Simulation summary

Formula	Space group	Theory	Result
rhombohedral mercury cadmium zinc selenide HgCd<sub>3</sub>Zn<sub>3</sub>Se<sub>7</sub>	R3m, no. 160	PBE+D3(BJ)	cell volume per atom 26.2 Å^3/atom
monoclinic Co-Pt compound Co<sub>3</sub>Pt<sub>2</sub>	C2/m, no. 12	LDA (VWN)	mean density of states in a window of roughly ±0.2 eV centred on E<sub>F</sub> 1.038 states/eV per atom; spin polarization around the Fermi energy -54.54 %; maximum local spin moment 1.741 μ_B